Computed values

The recoil ejection of Cu from the surface of surface obtained by adding 6.1 O atoms per nm² to bare Cu(111) (kick along the outward normal to the Cu atom, which has 9 Cu-Cu and 1 Cu-O bonds to the surface and lies 1.13 Å below the highest atom, 0.66 nm² cell at 0 K, one trajectory after a recoil of 7.139 eV) was studied in r2SCAN molecular dynamics, where its surface-normal KE of Cu (t = 98.34 fs) equals 1.81 eV, its surface-normal KE of Cu (t = 122.34 fs) equals 0.89 eV and its surface-normal KE of Cu (t = 158.34 fs) equals 0.55 eV.